[ωB97X-D3(BJ)] the transition state of the gas-phase abstraction Sc(MeCp)3 + OH → Sc(cyclo[C(CH2)CHCHCHCH])(MeCp)2 + H2O, doublet path: magnitude of the imaginary vibrational frequency = 1458 cm⁻¹, internuclear distance R(Sc–O) of the additional bond between the two reactant fragments = 2.10 angstrom, Sc-O Mayer bond order (extra bond between the reactants) = 0.64, net Hirshfeld charge on the first reactant moiety = 0.13 e, net spin population on the first reactant fragment = 0.95
[ωB97X-D3(BJ)] transition state of the gas-phase oxygen transfer Rh(acac)(cod) + N2O → RhO(acac)(cod) + N2, singlet path; acac: acetylacetonate, cod: 1,5-cyclooctadiene (remark: spin-contaminated): magnitude of the imaginary vibrational frequency = 652 cm⁻¹, net Hirshfeld charge on the first reactant moiety = 0.39 e, magnitude of the net spin population on the first reactant's atoms = 0.64
[ωB97X-D3(BJ)] saddle point for the gas-phase SiF2I2 + HI → SiFI3 + HF protonolysis reaction, singlet PES: magnitude of the imaginary vibrational frequency = 250 cm⁻¹, net Hirshfeld charge on the first reactant moiety = -0.02 e
[ωB97X-D3(BJ)] the transition state of the gas-phase oxidative addition IrCp + H2O → IrHCp(OH), singlet path: magnitude of the imaginary vibrational frequency = 1152 cm⁻¹, net Hirshfeld charge on the first reactant moiety = 0.01 e
[ωB97X-D3(BJ)] activated complex through which HBr oxidatively adds to CuCl in the gas phase to yield CuHBrCl, along the triplet reaction path: magnitude of the imaginary vibrational frequency = 413 cm⁻¹, net Hirshfeld charge on the first reactant moiety = 0.01 e, net spin population on the first reactant fragment = 1.68
[ωB97X-D3(BJ)] transition state of the gas-phase oxidative addition Mo(EtCp)2 + CH3OH → MoH(CH3O)(EtCp)2, singlet PES: magnitude of the imaginary vibrational frequency = 1334 cm⁻¹, net Hirshfeld charge on the first reactant moiety = 0.16 e
[ωB97X-D3(BJ)] activated complex through which H2O oxidatively adds to Pt(CH3)2(CO)2 in the gas phase to yield PtH(CH3)2(OH)(CO)2, singlet PES: magnitude of the imaginary vibrational frequency = 1288 cm⁻¹, net Hirshfeld charge on the first reactant moiety = 0.18 e
[ωB97X-D3(BJ)] the transition state of the gas-phase oxidative addition Pt(CH3)2 + PH3 → PtH(CH3)2(PH2), triplet path: magnitude of the imaginary vibrational frequency = 156 cm⁻¹, net Hirshfeld charge on the first reactant moiety = -0.04 e, net spin population on the first reactant fragment = 1.77
[ωB97X-D3(BJ)] transition state of the gas-phase abstraction Rh(C2H4)2(acac) + Br → Rh(CH3C(O)CHC(CH2)O)(C2H4)2 + HBr, doublet path; acac: acetylacetonate: magnitude of the imaginary vibrational frequency = 666 cm⁻¹, net Hirshfeld charge on the first reactant moiety = 0.18 e, net spin population on the first reactant fragment = 0.72
[B3LYP-D4/C-PCM] second transition state of Ga-O bond breaking during aqueous etching of Ga2O3 with NH3 (modeled by the Ga(OH)2(H2O)-OGa(OH)2(H2O) cluster), 3 further explicit waters, etchant at 1 mol/L, a path on which the metal first binds the new group; at this point: Ga-O breaks: magnitude of the imaginary vibrational frequency = 78 cm⁻¹
[ωB97X-D3(BJ)] the transition state of the gas-phase ligand exchange Co(CH2CHCH2)(CO)3 + SiH(CH3)3 → CoH(CO)3 + Si(CH2CHCH2)(CH3)3, singlet path: magnitude of the imaginary vibrational frequency = 200 cm⁻¹, internuclear distance R(Co–Si) of the additional bond between the two reactant fragments = 2.48 angstrom, Co-Si Mayer bond order (extra bond between the reactants) = 0.40, net Hirshfeld charge on the first reactant moiety = -0.02 e
[ωB97X-D3(BJ)] saddle point for the gas-phase SiF4 + (CH3)2NNH2 → SiF3NHN(CH3)2 + HF protonolysis reaction, singlet PES: magnitude of the imaginary vibrational frequency = 693 cm⁻¹, net Hirshfeld charge on the first reactant moiety = -0.24 e
[ωB97X-D3(BJ)] saddle point for the gas-phase SiHClI2 + HI → SiHI3 + HCl protonolysis reaction, singlet PES: magnitude of the imaginary vibrational frequency = 308 cm⁻¹, net Hirshfeld charge on the first reactant moiety = 0.07 e
[ωB97X-V] transition state of the gas-phase reaction Mo(MeCp)(CO)2(NO) + Si(NH2)4 → Mo(NHSi(NH2)3)(CO)2(NO) + MeCpH, singlet path; second reactant: a molecular model of an amino group; surface modeled: silicon nitride; MeCpH: 1-methylcyclopentadiene (remark: another of the model's groups binds in the highest saddle, which may lie too low): magnitude of the imaginary vibrational frequency = 1334 cm⁻¹, internuclear distance R(Mo–N) of the additional bond between the two reactant fragments = 2.33 angstrom, Mo-N Mayer bond order (extra bond between the reactants) = 0.39, net Hirshfeld charge on the first reactant moiety = -0.11 e
[ωB97X-D3(BJ)] transition state of the gas-phase reaction Hf(CH3O)(MeCp)2(CH3) + Si(NH2)4 → Hf(CH3O)(MeCp)(CH3)(NH2) + Si(NH2)3(cyclo[C(CH3)CHCHCHCH]), singlet path; second reactant: a molecular model of an amino group; surface modeled: silicon nitride (remark: another of the model's groups binds in the highest saddle, which may lie too low): magnitude of the imaginary vibrational frequency = 20 cm⁻¹, internuclear distance R(Hf–N) of the additional bond between the two reactant fragments = 2.41 angstrom, Hf-N Mayer bond order (extra bond between the reactants) = 0.47, net Hirshfeld charge on the first reactant moiety = -0.05 e
[ωB97X-D3(BJ)] saddle point for the gas-phase GeCl2F2 + HF → GeClF3 + HCl protonolysis reaction, singlet PES: magnitude of the imaginary vibrational frequency = 533 cm⁻¹, net Hirshfeld charge on the first reactant moiety = -0.04 e
[ωB97X-D3(BJ)] transition state of the gas-phase oxygen transfer Rh(EtCp) + N2O → RhO(EtCp) + N2, singlet PES (remark: spin-contaminated): magnitude of the imaginary vibrational frequency = 83 cm⁻¹, internuclear distance R(Rh–N) of the additional bond between the two reactant fragments = 2.02 angstrom, Rh-N Mayer bond order (extra bond between the reactants) = 0.56, net Hirshfeld charge on the first reactant moiety = 0.44 e, magnitude of the net spin population on the first reactant's atoms = 0.73
[ωB97X-D3(BJ)] transition state of the gas-phase protolysis Ir(acac)(cod) + (CH3)2NNH2 → Ir(CH3N(CH3)NH)(cod) + Hacac, singlet path; Hacac: acetylacetone (enol), acac: acetylacetonate, cod: 1,5-cyclooctadiene: magnitude of the imaginary vibrational frequency = 141 cm⁻¹, net Hirshfeld charge on the first reactant moiety = 0.06 e
[ωB97X-D3(BJ)] transition state of the gas-phase protolysis Hf(N(CH3)2)4 + N2H4 → Hf(N(CH3)2)3(NH2NH) + HN(CH3)2, singlet PES: magnitude of the imaginary vibrational frequency = 1133 cm⁻¹, net Hirshfeld charge on the first reactant moiety = -0.13 e
[ωB97X-D3(BJ)] saddle point for the gas-phase SiI2(OCH3)2 + HI → SiI3OCH3 + CH3OH protonolysis reaction, singlet PES: magnitude of the imaginary vibrational frequency = 120 cm⁻¹, net Hirshfeld charge on the first reactant moiety = 0.22 e
[ωB97X-D3(BJ)] transition state of the gas-phase protolysis MoO2(acac)2 + H2O2 → MoO2(acac)(OOH) + Hacac, singlet path; Hacac: acetylacetone (enol), acac: acetylacetonate: magnitude of the imaginary vibrational frequency = 440 cm⁻¹, net Hirshfeld charge on the first reactant moiety = 0.01 e
[ωB97X-D3(BJ)] transition state of the gas-phase oxidative addition Ru(PhEt) + H2S → RuH(PhEt)(SH), singlet path; PhEt: ethylbenzene (remark: spin-contaminated): magnitude of the imaginary vibrational frequency = 522 cm⁻¹, net Hirshfeld charge on the first reactant moiety = -0.07 e, magnitude of the net spin population on the first reactant's atoms = 0.03
[ωB97X-D3(BJ)] saddle point for the gas-phase Sn(CH3)I3 + HI → SnI4 + CH4 protonolysis reaction, singlet PES: magnitude of the imaginary vibrational frequency = 1296 cm⁻¹, net Hirshfeld charge on the first reactant moiety = 0.18 e
[ωB97X-D3(BJ)] the transition state of the gas-phase silylation Co(tmeda)Cl2 + SiH2Cl2 → Co(SiHCl2)(tmeda)Cl + HCl, quartet path; tmeda: tetramethylethylenediamine: magnitude of the imaginary vibrational frequency = 709 cm⁻¹, internuclear distance R(Co–H) of the additional bond between the two reactant fragments = 1.79 angstrom, Co-H Mayer bond order (extra bond between the reactants) = 0.20, internuclear distance R(Cl–Si) of the additional bond between the two reactant fragments = 3.30 angstrom, Cl-Si Mayer bond order (extra bond between the reactants) = 0.12, net Hirshfeld charge on the first reactant moiety = 0.04 e